First-principles data

r2SCAN + spin-orbit coupling gives TlV2SbO8 in Pnma a valence-band spin splitting of 0.00 meV, an α (VB spin splitting) of 0.00 eV Å, a CB spin splitting of 0.00 meV and a spin-splitting coefficient αCB of 0.00 eV Å.
r²SCAN predicts that LaIrSn2 in Cmcm has an electronic density of states N(EF) with SO coupling of 0.45 per eV per atom.
r2SCAN+rVV10 predicts that C10H9BrRu in P2_1/m has a density of states effective mass for electrons of 8.0 m0, an effective density of states in the conduction band at 300 K of 5.7e+20 cm^-3, an energy offset of the second conduction band from the first of 0.00 eV, a hole effective mass mh* of 18 m0, a valence band DOS mass of 19 m0 and a 300 K effective density of valence-band states NV of 2.1e+21 cm^-3.
r2SCAN+rVV10 predicts that K2AgVSe4 in Fddd has a Se 4p orbital occupancy per atom of 4.7 and a selenium 4p band centre (filled states only, valence band top at zero) of -2.16 eV.
r²SCAN predicts that K3NpO4(OH)2 in Pccn has a minimum O–H interatomic distance of 0.97 Å, a minimum Np–O interatomic distance of 1.90 Å and a minimum K–O interatomic distance of 2.71 Å.
r²SCAN predicts that Eu5Rh2 in C2/c has a bare plasma frequency ωpl of 1.69 eV, an rms Fermi velocity ⟨v_F²⟩^(1/2) of 2.05 ×10⁵ m/s, a bulk resistivity × electron mean free path of 40.9 ×10⁻¹⁶ Ω m², an ωp,min of 1.37 eV, a max. plasma freq. of 1.87 eV and a product of bulk resistivity and mean free path (ρ0λ) along the optimal axis of 35.6 ×10⁻¹⁶ Ω m².
r²SCAN predicts that SrIrO3 in R-3c has a volume per atom of 12.3 Å^3/atom.
r²SCAN gives Pd6AuGa2 in Fmmm a perceptual lightness L* of 81, a CIELAB red-green coordinate a* of 1, a colour coordinate b* of 6 and a C* of 6.
r²SCAN predicts that TiVMo6 in P4/mmm has a density of states at the Fermi level of 0.55 per eV per atom.
r²SCAN predicts that Sc2TiNi3 in Immm has a Re εr at 633 nm wavelength of 0.07 and an ε″(633 nm) of 18.
r2SCAN+rVV10 predicts that LiGa(NH2)4 in P2_1/c has a C11 of 38.2 GPa, a C12 of 8.0 GPa, a C13 of 6.7 GPa, a C22 of 30.2 GPa, a C23 of 10.0 GPa and a C33 of 60.2 GPa.
r2SCAN+rVV10 gives CsBiIn2I6 in R3 an EFG tensor eigenvalue Vzz for Cs of 0.85 ×10²¹ V/m², an EFG asymmetry parameter η at the Cs site of 0.00, a magnitude of the Cs quadrupole coupling constant of 0.071 MHz, a Cs NQR frequency ν_NQR (highest line) of 0.015 MHz, an EFG tensor eigenvalue Vzz for Bi of -0.26 ×10²¹ V/m² and an EFG asymmetry parameter η at the Bi site of 0.00.
r²SCAN predicts that Sc2NiP2 in P6_3/mmc has an EFG tensor eigenvalue Vzz for Sc of -0.36 ×10²¹ V/m², an EFG asymmetry parameter η at the Sc site of 0.00, a magnitude of the Sc quadrupole coupling constant of 1.92 MHz, a Sc NQR frequency ν_NQR (highest line) of 0.412 MHz, an EFG tensor eigenvalue Vzz for Ni of 3.04 ×10²¹ V/m² and an EFG asymmetry parameter η at the Ni site of 0.00.
r2SCAN+rVV10 gives Rb3NdTb2S6 in C2/m (remark: 4f levels left out) a calculated electronic band gap of 2.56 eV.
r2SCAN+rVV10 predicts that Hg2BF4 in Cm has an electronic density of states N(EF) with SO coupling of 0.06 per eV per atom.
r²SCAN gives SrY2Ir9 in R-3m an intensity reflection coefficient at 450 nm of 60 %, an intensity reflection coefficient at 550 nm of 64 %, an intensity reflection coefficient at 633 nm of 67 % and an intensity reflection coefficient at 650 nm of 67 %.